[LDA on r2SCAN+rVV10 geometries] free-standing (111) slab of monoclinic (P21/c) ZrO2 with 6 cation layers, no adsorbates, 1 La substituting for Zr and 1 H_i per 49 Å² supercell, dopants in the outermost cation plane (remark: the same calculation in r2SCAN+rVV10 missed its lab check): segregation energy, E(La at site) − E(La at slab centre) = -2.407 eV per La